Simulation summary

ordered AlP₀.₂As₀.₈ (Cm) / PBEsol+D3 (remark: doubtful) / mean electron effective mass: 0.31 m_e
InGaSeTe (R3m), sheet, 1 layer / PBE+D3(BJ) / mean electron effective mass: 0.15 m_e